Formula, System, Method, Remark, Energy cost of removing a neutral AlF group with both fragment and surface held rigid [eV]
surface obtained by adding 3.6 F atoms per nm² to bare Al(111), "recoil ejection of AlF from the surface, kick along the outward normal to the group AlF as a whole, which has 3 Al-Al and 2 Al-F bonds to the surface and whose Al lies 1.57 Å below the highest atom, 0.83 nm² cell at 0 K", PBEsol on r2SCAN geometries, the same calculation in r2SCAN missed its lab check on differences between elements' cohesive energies, 3.60